Calculated properties

Formula	Space group	System	Theory	Remark	Lowest zone-center optical phonon frequency (negative if imaginary) [cm^-1]
Ga2Cu2SSe3	P1, no. 1	-	PET-OMat-S+D3(BJ) (machine-learned potential)	-	45.96
NdHI2	R3m, no. 160	-	MACE-MPA-0+D3(BJ) (machine-learned potential)	not the ground state	76.45
Sc6UO12	R-3	-	PBEsol+U	-	136.2
calcium tin telluride (Ca2SnTe3)	P-3m1, no. 164	-	PBEsol	-	59.68
CO2	P42/mnm	at 1 GPa	HSE06+D3	-	101.3
strontium silver arsenide (SrAgAs)	P-6m2, no. 187	-	HSE06	-	76.21
NiWSb2	P63/mmc	-	HSE12s	-	72.11
TaPt3 intermetallic	Fm-3m, no. 225	-	MACE-MPA-0 (machine-learned potential)	-	62.39